Mo (Im-3m), randomly placed Al atoms on Mo sites, 6.0 per 100 lattice sites, atoms at rest, averaged over directions; LDA + Kubo-Greenwood on PBEsol geometries (remark: not checked against measurements); residual resistivity 36.8 μΩ cm; residual resistivity per defect concentration 6.1 μΩ cm per % of sites
gaseous [MnBr2]2; PBE0-D3(BJ) (remark: a ground state's spin is unsure); shortest Mn-Br distance (centre to ligand) 2.326 Å; longest Mn-Br distance (centre to ligand) 2.508 Å; intrinsic atomic orbital charge on the central Mn 1.20 e; Bader charge on the central Mn 1.27 e; distance between the two central atoms 3.261 Å